{"formula": "Y₂ScPt₃Si₄", "sg": "P-4m2, tetragonal", "xc": "r²SCAN", "incompressibility [GPa]": 141}
{"formula": "Ni₂Te", "sg": "P-3m1, trigonal", "xc": "r2SCAN+rVV10", "ρ × λ (worst axis) [×10⁻¹⁶ Ω m²]": 79.0}
{"formula": "MgPt5Zn4", "sg": "P4/mmm", "xc": "r²SCAN", "ε2^inter(3 eV)": 10, "ε2^inter(5 eV)": 6.6}
{"formula": "Ba2MgTe3O12", "sg": "R-3m", "xc": "r²SCAN", "convex hull distance ΔE_hull [meV/atom]": 55, "cohesive energy Ec [eV/atom]": 4.43, "mass per unit volume [g/cm^3]": 5.53, "ΔEf with SOC [eV/atom]": -1.824}
{"formula": "CaZn₆Ga₂", "sg": "P4/mmm, tetragonal", "xc": "r²SCAN", "incompressibility [GPa]": 74}
{"formula": "PbCoHBP₂O₉", "sg": "P-1, triclinic", "xc": "HSE", "max. abs. magnetic moment per Co atom (within atomic spheres) [μ_B]": 2.64}
{"formula": "CsK₂CrO₄", "sg": "I-42m, tetragonal", "xc": "r2SCAN+U", "CBM effective mass [m0]": 2.80}
{"formula": "Pd₂As₂O₇", "sg": "C2/c, monoclinic", "xc": "r²SCAN", "energy separation between the two highest valence bands [eV]": 0.00}
{"formula": "Ca₆Ag₅Al", "sg": "Immm, orthorhombic", "xc": "r²SCAN", "electronic density of states at the Fermi level N(EF) [per eV per atom]": 0.64}
{"formula": "Ag3In8Ga", "sg": "Pm-3m", "xc": "r²SCAN", "average partial charge on silver by Bader partitioning [e]": -0.57, "average partial charge on indium by Bader partitioning [e]": 0.26, "average partial charge on gallium by Bader partitioning [e]": -0.38}
{"formula": "Hg3PaSe2F6", "sg": "C2/m", "xc": "r2SCAN+rVV10 shifted to the HSE06 gap", "computed excess of the optical onset over the energy gap [eV]": 0.14, "direct-transition absorption onset at α = 10 × 10⁴ cm⁻¹ [eV]": 1.17, "α_dir(589 nm) [per μm]": 1.7, "maximum theoretical PV efficiency for a 0.5-micrometer-thick absorber (direct absorption only) [%]": 20.9}
{"formula": "Ta₃₂N₃", "sg": "P2/m, monoclinic", "xc": "r²SCAN", "formation energy per atom [eV/atom]": -0.26}